First-principles data

According to r²SCAN+rVV10, the (1 0 0) AgMgSn2Te4 surface (space group P2/m) (top layer a half layer of AgMg, then 2 Te) has a surface energy of 0.60 J m-2.
According to DFT-r2SCAN, the (1 1 1) Bi2PdO4 surface (space group P4/ncc) (top layer a half layer of Bi, then O, O, BiPdO, O, a half layer of Bi and O) has a surface energy of 0.65 J m-2.